DFT-r2SCAN run on a-In–Ga–Zn–O with cation ratio In:Ga:Zn = 2:3:1, O atom (bonded to 1 In and 2 Ga; 3.29 Å from the defect) at interstitial H (charge -1; as H on metal; nearest metals Zn at 1.6 Å, Ga at 1.9 Å, Zn at 2.3 Å, Ga at 2.8 Å and Ga at 3.0 Å) (remark: such values missed their lab check; a learned potential made the glass; usually not the lowest form at this charge) finished: quadrupole coupling C_Q of ¹⁷O = 4.03 MHz, field-gradient asymmetry η = 0.70
DFT-r2SCAN run on amorphous InGaZnO4 of low density (4.75 g/cm³), O atom (bonded to 2 In and 1 Ga at 1.81 to 2.21 Å), defect-free, quenched sample 1 (remark: such values missed their lab check; a learned potential made the glass; the sign means little, as η is near 1) finished: quadrupole coupling C_Q of ¹⁷O = -5.67 MHz, field-gradient asymmetry η = 0.91
LAK on r2SCAN geometries run on a-InZnO (In:Zn = 1:1), O atom (bonded to 4 In; 3.99 Å from the defect) at interstitial H (charge +1; as a hydroxyl; nearest metals Zn at 2.2 Å, Zn at 2.3 Å, In at 2.4 Å, Zn at 2.8 Å and In at 2.9 Å) (remark: such values missed their lab check; a learned potential made the glass) finished: quadrupole coupling C_Q of ¹⁷O = 2.29 MHz
HSE06 on r2SCAN geometries run on a-In–Ga–Zn–O with cation ratio In:Ga:Zn = 1:3:2, O atom (bonded to 1 In, 1 Ga and 1 Zn; 2.87 Å from the defect) at interstitial H (charge +1; as a hydroxyl; nearest metals Ga at 2.5 Å, Ga at 2.6 Å, In at 2.9 Å, In at 3.3 Å and Zn at 3.5 Å) (remark: such values missed their lab check; a learned potential made the glass) finished: quadrupole coupling C_Q of ¹⁷O = 5.68 MHz
r2SCAN with semicore states run on amorphous In-Zn oxide (In:Zn = 2:1), O atom (bonded to 2 In and 2 Zn at 1.99 to 2.23 Å), defect-free, quenched sample 2 (remark: such values missed their lab check; a learned potential made the glass) finished: quadrupole coupling C_Q of ¹⁷O = 2.03 MHz
r2SCAN with semicore states run on a-In–Ga–Zn–O with cation ratio In:Ga:Zn = 2:1:2, O atom (bonded to 3 In at 2.09 to 2.24 Å), undefected host, quenched structure no. 3 (remark: such values missed their lab check; a learned potential made the glass; the sign means little, as η is near 1) finished: quadrupole coupling C_Q of ¹⁷O = 3.96 MHz
DFT-r2SCAN run on amorphous Ga-Zn oxide (Ga:Zn = 5:1), O atom (bonded to 3 Ga; 3.26 Å from the defect) at an O vacancy holding one H (charge -1; as H on metal; the missing O was bonded to 3 Ga; nearest metals Ga at 1.6 Å, Ga at 1.8 Å, Ga at 2.1 Å, Ga at 3.4 Å and Ga at 3.4 Å) (remark: such values missed their lab check; a learned potential made the glass; metals trap two of the electrons, and in HSE06 such forms are almost never as stable as charge +1) finished: quadrupole coupling C_Q of ¹⁷O = 5.81 MHz, field-gradient asymmetry η = 0.28
r2SCAN with semicore states run on In2O3 in the amorphous state, O atom (bonded to 3 In at 2.05 to 2.12 Å), undefected host, quenched structure no. 2 (remark: such values missed their lab check; a learned potential made the glass) finished: quadrupole coupling C_Q of ¹⁷O = 5.15 MHz
LAK on r2SCAN geometries run on amorphous Ga2O3, O atom (bonded to 3 Ga; 2.72 Å from the defect) at interstitial H (charge -1; as H on metal; nearest metals Ga at 1.5 Å, Ga at 3.0 Å, Ga at 3.1 Å, Ga at 3.1 Å and Ga at 3.2 Å) (remark: such values missed their lab check; a learned potential made the glass; usually not the lowest form at this charge) finished: quadrupole coupling C_Q of ¹⁷O = 4.33 MHz
DFT-r2SCAN run on a-In–Ga–Zn–O with cation ratio In:Ga:Zn = 1:2:1, O atom (bonded to 1 In, 1 Ga and 1 Zn; 2.58 Å from the defect) at interstitial H (charge -1; as H on metal; nearest metals Ga at 1.5 Å, Ga at 2.7 Å, In at 2.8 Å, Ga at 3.0 Å and Ga at 3.0 Å) (remark: such values missed their lab check; a learned potential made the glass; usually not the lowest form at this charge; includes a lasting rearrangement of the glass) finished: quadrupole coupling C_Q of ¹⁷O = 5.68 MHz, field-gradient asymmetry η = 0.49
DFT-r2SCAN run on a-In–Ga–Zn–O with cation ratio In:Ga:Zn = 2:2:1, O atom (bonded to 1 In, 2 Ga and 1 Zn at 1.88 to 2.29 Å), undefected host, quenched structure no. 7 (remark: such values missed their lab check; a learned potential made the glass) finished: quadrupole coupling C_Q of ¹⁷O = -2.88 MHz, field-gradient asymmetry η = 0.45
LAK on r2SCAN geometries run on amorphous Ga-Zn oxide (Ga:Zn = 1:5), O atom (bonded to 4 Zn; 3.60 Å from the defect) at interstitial H (charge -1; as H on metal; nearest metals Zn at 1.6 Å, Zn at 1.7 Å, Zn at 3.2 Å, Zn at 3.2 Å and Zn at 3.2 Å) (remark: such values missed their lab check; a learned potential made the glass; usually not the lowest form at this charge) finished: quadrupole coupling C_Q of ¹⁷O = 1.71 MHz